First-principles data

Calculations on indium substituting for silicon (In_{Si}) (site 5 of 7) in 21R-silicon carbide (space group R3m, No. 160) (x_In = 3.57%) with r²SCAN-L yield a calculated widest gap near the Fermi level of 1.690 eV and a calculated gap between filled and empty levels of 0.000 eV. As measured, undoped SiC (21R, R3m) has a band gap of 2.85 eV (4 K). Calculations on Pt substituting for Bi in rhombohedral BiAlO3 (space group R3c) (1 in 8) with r²SCAN+rVV10 yield a net spin moment of the cell of 1 μB and a largest spin moment on one atom of 0.492 μB. With rev-vdW-DF2, we obtain for monoclinic NbSn2TeS3Se2 (space group Cm, No. 8) (remark: doubtful: it includes the strain energy of another functional's geometry) an energy of mixing from NbSn2S4Se2 and NbSn2Te4Se2 in the C2/m structure of -3.822 meV/atom. Calculations on 2H-ScCuO2 (space group P63/mmc, No. 194) with DD-PBE0 yield a calculated widest gap near the Fermi level of 3.885 eV and a calculated gap between filled and empty levels of 3.885 eV. Experiment gives ScCuO2 (phase not stated) a band gap of 3.5 eV. With PBEsol, we obtain for hexagonal Co-Al compound CoAl3 (0001) (space group P63/mmc, No. 194) (slab thickness = 3.7 Å) a density of states within about 0.2 eV of the Fermi level of 0.817 states/eV per atom, a spin polarisation near the Fermi level of 55.75 % and a largest spin moment on one atom of 0.431 μB. With PBEsol, we obtain for tetragonal CsMgP (cesium magnesium phosphide) (space group P4/nmm, No. 129) a mean electron effective mass of 0.42 m_e. With BEEF-vdW, we obtain for magnesium substituting for aluminum (Mg_{Al}) in orthorhombic AgAlSSe (space group I212121, No. 24) (substitution level 1/8) (remark: doubtful) a net spin moment of the cell of 0.493 μB and a largest spin moment on one atom of 0.068 μB. Calculations on Sb2Se2Te (space group R-3m) with HSE06 yield a calculated widest gap near the Fermi level of 0.775 eV and a calculated gap between filled and empty levels of 0.775 eV. Calculations on a neutral gallium vacancy (V_{Ga}) (next to 4 P) in orthorhombic Ga4NP2Sb (space group Pmm2, No. 25) (32-atom cell, chemical potentials of the pure elements) with MACE-MPA-0 (machine-learned potential) yield a formation energy of 2.51 eV. With HSE06, we obtain for tetragonal Y-Co-Ga compound YCo2Ga2 (space group I4/mmm, No. 139) a density of states within about 0.4 eV of the Fermi level of 0.354 states/eV per atom. With PET-OMAD-S (machine-learned potential), we obtain for Li substituting for Au in SrAu3Ag2 (space group P6/mmm) (1 in 18) a substitution energy of -0.30 eV. With r²SCAN+D3(BJ), we obtain for sodium substituting for silver (Na_{Ag}) in tetragonal silver indium selenide (substitution level 1/8) a substitution energy of -1.81 eV. Calculations on Sr2Pt2Al3GaSi2 (space group C2) with SG4 yield a volume of 19.3 Å³/atom. Calculations on tetragonal ThOPo (space group P4/nmm, No. 129) with r²SCAN+D3(BJ) yield a formation energy of -2.75 eV/atom. Calculations on the neutral zirconium self-interstitial (Zr_{i}) in monoclinic ZrVSi2O7 (space group C2, No. 5) (33-atom cell, chemical potentials of the pure elements) with HSE06 (remark: doubtful: it includes the strain energy of another functional's geometry) yield a formation energy of 4.69 eV. Calculations on a neutral Nb vacancy in Ti5NbAl2C4 (space group P3m1) (48-atom cell) with rev-vdW-DF2 yield a density of states within about 0.4 eV of the Fermi level of 0.376 states/eV per atom. With PBE0@PBE, we obtain for rhombohedral TlBO3 (space group R-3c, No. 167) a calculated band gap of 2.95 eV. With sX-LDA, we obtain for a (11-20) slab of trigonal SrPb2Te3 (strontium lead telluride) (space group P-3m1, No. 164) (slab thickness = 6.9 Å) (remark: doubtful: it includes the strain energy of another functional's geometry) a surface energy of 0.62 J/m2. Calculations on tetragonal MnSn4Te5 (manganese tin telluride) (space group I4, No. 79) with MACE-MPA-0 (machine-learned potential) yield an elastic constant C44 of 10.74 GPa, a Poisson's ratio (Hill average) of 0.273, a longitudinal speed of sound in a polycrystal of 3.085 km/s, a transverse speed of sound in a polycrystal of 1.725 km/s and an elastic Debye temperature of 181.7 K. With HSE06, we obtain for a thin (110)-oriented layer of Ta-Nb-W-Mo compound TaNbWMo (approximately 9 Å thick, with Ru on the outermost Mo sites) a density of states within about 0.2 eV of the Fermi level of 0.583 states/eV per atom. With Stillinger-Weber (force field), we obtain for trigonal HgZn3STe3 (space group P3m1, No. 156) a bulk modulus of 64 GPa. With PBEsol, we obtain for rhombohedral Sc-Ir-Pt compound Sc4Ir2Pt (space group R-3m, No. 166) a density of states within about 0.4 eV of the Fermi level of 0.499 states/eV per atom. With MACE-MPA-0+D3(BJ) (machine-learned potential), we obtain for trigonal RbHgBiBr6 (rubidium mercury bismuth bromide) (space group P312, No. 149) an elastic constant C44 of 4.58 GPa, a Poisson's ratio (Hill average) of 0.366, a longitudinal speed of sound in a polycrystal of 2.035 km/s, a transverse speed of sound in a polycrystal of 0.935 km/s and an elastic Debye temperature of 93.37 K. Calculations on oxygen substituting for sulfur (O_{S}) in a sheet of BiSF (x_O = 25%) with HSE06 yield a calculated widest gap near the Fermi level of 2.538 eV and a calculated gap between filled and empty levels of 2.538 eV.